| formula | case | method | remark | mean polar displacement of Ti along a [Å] | mean polar displacement of Ti along b [Å] | mean polar displacement of Ti along c [Å] |
|---|---|---|---|---|---|---|
| CaTiO3 perovskite | (111) film clamped to the lattice of SrRuO3, space group Pc, pseudocubic axes a ≤ b ≤ c | r2SCAN+rVV10 | not checked against measurements | 0.049 | 0.049 | 0.094 |